Computed values

Calculations on Ta4FeGe (space group #124) with r2SCAN meta-GGA yield a maximum local magnetic moment of 1.46 μB, a magnetization of 0.00 T, a Fermi-level spin polarization magnitude of 0.00 % and a ferromagnetic stabilization energy relative to the lowest competing magnetic order of -16 meV per magnetic atom.
With r2SCAN meta-GGA, we obtain for CuTiVS4 (space group #51) (remark: the magnetic order is undecided) a maximum local magnetic moment of 1.65 μB, a magnetization of 0.19 T, a Fermi-level spin polarization magnitude of 90 % and a ferromagnetic stabilization energy relative to the lowest competing magnetic order of 3 meV per magnetic atom.
Calculations on VTcAl (space group #107) with r2SCAN meta-GGA yield a maximum local magnetic moment of 1.01 μB, a magnetization of 0.00 T, a Fermi-level spin polarization magnitude of 0.00 % and a ferromagnetic stabilization energy relative to the lowest competing magnetic order of -44 meV per magnetic atom.
Calculations on LaMnInO5 (space group #55) with r2SCAN+U (remark: the magnetic order is undecided) yield a maximum local magnetic moment of 2.65 μB, a magnetization of 0.34 T and a ferromagnetic stabilization energy relative to the lowest competing magnetic order of 0.0 meV per magnetic atom.
With r2SCAN+U, we obtain for Cu2FeO2(BO3) (space group #14) a maximum local magnetic moment of 4.00 μB, a magnetization of 0.00 T and a ferromagnetic stabilization energy relative to the lowest competing magnetic order of -40 meV per magnetic atom.
Calculations on LaVGe3 (space group #194) with r2SCAN+rVV10 yield a maximum local magnetic moment of 1.53 μB, a magnetization of 0.00 T, a Fermi-level spin polarization magnitude of 0.00 % and a ferromagnetic stabilization energy relative to the lowest competing magnetic order of -129 meV per magnetic atom.
With r2SCAN meta-GGA, we obtain for CeNiTl (space group #189) (remark: the magnetic order is undecided) a maximum local magnetic moment of 0.85 μB, a magnetization of 0.00 T, a Fermi-level spin polarization magnitude of 0.00 % and a ferromagnetic stabilization energy relative to the lowest competing magnetic order of -2 meV per magnetic atom.
With r2SCAN meta-GGA, we obtain for Mo3Cr2MnB4 (space group Amm2) a maximum local magnetic moment of 2.79 μB, a magnetization of 0.00 T, a Fermi-level spin polarization magnitude of 0.00 % and a ferromagnetic stabilization energy relative to the lowest competing magnetic order of -4 meV per magnetic atom.